ScBC (P63/mmc) by r²SCAN => formation energy -0.66 eV/atom
Sc2C (P-3m1) by r²SCAN (remark: the magnetic order is undecided) => magnitude of the spin polarisation of the Fermi-level density of states 42 %
Mg3AsP (P-3m1) by HSE => calculated direct gap Eg^dir 2.17 eV
GaFeCa2O5 (Ima2) by r²SCAN+U => largest local moment 3.88 μB, magnetisation μ0M 0.00 T, E(lowest non-FM order) − E(FM) -215 meV per magnetic atom
Na2CdSe2 (P-3m1) by r²SCAN => ε_elec from r2SCAN 5.33
In3ZnAsSe4 (P1) by HSE => calculated band gap Eg 1.66 eV
Li2WO4-IV (C2/c) by HSE => calculated direct gap Eg^dir 5.38 eV, mass density 5.99 g/cc, ΔE vs. competing phases 33 meV atom⁻¹
CsLiF2 (C2/c) by r²SCAN => mass density 4.17 g/cc, ΔE vs. competing phases -5 meV atom⁻¹, cohesive energy per atom 4.02 eV/atom